Formula & Space group & Case & Functional & Result \\
\hline
orthorhombic Ag₂SiSeTe₂ & Cmc2₁ & - & HSE06 hybrid DFT & cell length a 13.21 angstrom; b lattice parameter 7.550 angstrom; lattice parameter c 6.874 angstrom; crystal density 5.599 g/cm³; ⟨dNN⟩ 2.513 angstrom; mean interatomic distance between selenium and its 4 nearest neighbouring atoms 2.560 angstrom \\
Mg2LaNbN4 & Pmn21 & Se substituting for N (site 3 of 3), 1 in 16 & HSE06 hybrid DFT & cell length a 7.350 angstrom; b lattice parameter 6.075 angstrom; lattice parameter c 5.577 angstrom; average nearest-neighbor distance at the 3-coordinate dopant site 2.498 angstrom; relative change in volume per atom 4.182 % \\